DFT results

Calculations on KHfAsCl2 (P-6m2) with GGA-PBE yield a density of 3.937 g/cm³, a mean distance to the nearest neighbour of 2.679 Å, a lattice constant a of 4.523 Å, a lattice constant c of 8.650 Å and a mean distance from the Hf site to its 5 nearest neighbours of 2.583 Å. With r²SCAN, we obtain for Ba3W2O8 (R-3m) (on the lattice of Ba3Cr2O8) (remark: doubtful) a density of states within about 0.4 eV of the Fermi level of 0.586 states/eV per atom. With r²SCAN, we obtain for AgGaSiO4 (I212121) (at 3 GPa) a volume of 11.9 Å³/atom. Calculations on Ru2NiAl3 (Cmmm) (-1.5% biaxial strain in the (001) plane) with GGA-PBEsol yield a volume of 12.5 Å³/atom. Calculations on CoPtNi2Si4 (Pm) (+2% uniaxial strain along [001]) with GGA-PBEsol yield a density of states within about 0.2 eV of the Fermi level of 0.274 states/eV per atom, an energy relative to the unstrained cell of 2.901 meV/atom and a uniaxial stress, positive in tension of 3.598 GPa. Calculations on Li2MnSiO4 (Fmm2) with PBE0 yield a largest spin moment on one atom of 4.501 μB. Calculations on ZnPbSSe (P3m1) with LDA (remark: doubtful: it includes the strain energy of another functional's geometry) yield an energy of formation of -0.46 eV/atom. With GGA-PBEsol, we obtain for a nanosheet of Sb2Te3 an ionization energy of 4.94 eV. With GGA-PBE, we obtain for SrPbSn2O6 (P4/mmm) a computed band gap of 1.52 eV. Calculations on LaGe2TaO6 (C2/m) with HSE06@PBE yield a computed smallest direct gap of 3.529 eV. Calculations on AlPt3 (Pm-3m) with GGA-PBEsol yield a volume of 14.5 Å³/atom. With HSE06@PBE, we obtain for a nanosheet of MoS2 (-2.4% biaxial strain in its plane) an electron affinity of 3.65 eV.